Crystal	Symmetry	Theory	Remark	KAlS₂–KAlSe₂ mixing energy (C2 endmembers as reference) [meV atom⁻¹]
K₂Al₂Se₃S	P1, #1	PBE0	doubtful: it includes the strain energy of another functional's geometry	4.097
KAlSeS	C2, #5	LDA	doubtful: it includes the strain energy of another functional's geometry	6.331